## ordered In0.5Al0.5N, (010)-oriented film, ca. 12 Å thick, in the ordered crystal's own setting, outermost In sites occupied by Y
PBEsol results
average nearest-neighbour interatomic distance: 1.962 Å
distance between the outermost atomic planes: 9.691 Å
shortest interatomic distance between a substituted site and the remainder of the film: 2.140 Å

## TiMo (Cmmm)
LDA results
enthalpy of formation: -0.11 eV atom⁻¹

## GaAg3 (Pm-3m), Al at the Ga position, site fraction 1/8
r²SCAN results
remark: doubtful
electronic density of states near the Fermi level (within about 0.4 eV): 0.340 states/eV per atom

## A15 tantalum(001) surface, film 5.9 angstroms in thickness
PBEsol results
electronic density of states near the Fermi level (within about 0.2 eV): 1.788 states/eV per atom

## LiIO3 (lithium iodate) (P3), Sn at the I position, site fraction 1/6
r²SCAN results
substitutional energy: -0.19 eV

## Cd3Sc(0001) surface (P6_3/mmc), film 9.8 angstroms in thickness
PBEsol results
remark: doubtful: it includes the strain energy of another functional's geometry
specific surface energy: 0.99 J/m^2

## GeBiInTe4 (R3m)
PET-OMAD-S (machine-learned potential) results
remark: doubtful: it includes the strain energy of another functional's geometry
enthalpy of formation: -0.19 eV atom⁻¹

## molysite (ferric chloride) (R-3), freestanding sheet, thickness of 3 layers
LDA results
remark: not the ground state
magnetic moment: 1.21 μ_B/atom

## WNb3Hf2N6 (P3m1), neutral antisite W on the Hf sublattice (site 1 of 2), calculated in a cell of 48 atoms
r²SCAN+D3(BJ) results
electronic density of states near the Fermi level (within about 0.4 eV): 0.304 states/eV per atom

## WGe2 (tungsten digermanide) (I4/mmm), (001) facet, film 16.6 angstroms in thickness
PBEsol results
remark: doubtful: it includes the strain energy of another functional's geometry
specific surface energy: 1.84 J/m^2

## In3AgNi (P3m1)
r²SCAN+rVV10 results
calculated Eg: 0.00 eV

## GaN (gallium nitride), (110)-oriented film, ~10 Å thick, outermost Ga replaced by In
PBE results
E_vac − E_CBM: 4.26 eV

## Nb3ZrC2N2(11-20) surface (P3m1), film 7.7 angstroms in thickness
PBEsol results
electronic density of states near the Fermi level (within about 0.2 eV): 0.607 states/eV per atom

## TiHf2CN2 (P3m1), neutral antisite Hf on the Ti sublattice (next to 6 N), 36-atom simulation cell, with respect to the elemental phases
PBE results
defect formation enthalpy ΔHf: -0.23 eV

## TiTaNbC3 (Imm2), neutral Nb-on-Ti antisite, 30-atom cell, from the pure elements
PBEsol results
defect formation enthalpy ΔHf: 0.82 eV

## CaCu5-type Co5Gd
PBEsol results
remark: not the ground state
electronic density of states near the Fermi level (within about 0.4 eV): 1.489 states/eV per atom
electron spin polarization in an energy window around EF: -64.35 %
largest on-site spin moment: 6.762 Bohr magnetons

## Ru (ruthenium) (Fm-3m), (311) facet, film 11.5 angstroms in thickness
EAM (force field) results
specific surface energy: 2.95 J/m^2

## ordered PdTe0.5Se1.5 (P2_1), neutral Se monovacancy (site 2 of 3), 24-atom simulation cell, with respect to the elemental phases
PBEsol results
remark: doubtful: it includes the strain energy of another functional's geometry
defect formation enthalpy ΔHf: 1.81 eV

## ordered BiSbS1.5Te1.5, Pb at the Sb position (site 1 of 2) in a sheet, site fraction 1/4
r²SCAN results
remark: doubtful: the moment doesn't fit the electron count, so bands are partly filled on this k-mesh
total spin moment ms of the cell: 0.517 Bohr magnetons
largest on-site spin moment: 0.072 Bohr magnetons

## monoclinic hafnium oxide, Nb at the Hf position, 25% Nb substitution
PBEsol results
total spin moment ms of the cell: 1 Bohr magnetons
largest on-site spin moment: 0.656 Bohr magnetons

## Bi3SbSe3Te3 (Cm), freestanding sheet, thickness of 2 layers
LDA results
remark: doubtful
E_vac − E_CBM: 4.75 eV

## ordered Ge0.75Si0.25(11-20) surface (R3m), 10.0 Å layer with hydrogen surface passivation
PBE results
E_vac − E_CBM: 3.59 eV

## rutile magnesium fluoride, neutral Mg monovacancy, biaxial ε∥ = -2.4% on (001), 24 atoms/cell
PBEsol results
average nearest-neighbor outward relaxation at the defect site: 0.139 Å
maximum host-atom displacement: 0.188 Å

## Ag3Sb(100) surface (Pmmn), film 9.8 angstroms in thickness
r²SCAN+D4 results
E_vac − EF: 4.41 eV